| Formula | System | Functional | Remark | Result |
|---|---|---|---|---|
| cluster of 6 Sb atoms on a single layer of 1T-PtSe2 | energetically preferred 3D or upright adsorption geometry | r2SCAN+rVV10 | - | shortest Sb-Sb distance within the cluster 2.83 Å; shortest distance to a surface Se atom 3.28 Å; net Bader charge on the cluster 0.21 e; net Hirshfeld spin moment on the cluster 0.0 μB; adhesion energy against the free cluster frozen in this shape (positive if bound) 1.09 eV |
| a 5-atom Sb cluster on bare InP(110) | lowest flat-lying form | r2SCAN+rVV10 | the flat form isn't level | shortest Sb-Sb distance within the cluster 2.82 Å; shortest distance to a surface P atom 2.52 Å; net Bader charge on the cluster 0.24 e; net Hirshfeld spin moment on the cluster 0.8 μB; adhesion energy against the free cluster frozen in this shape (positive if bound) 6.17 eV |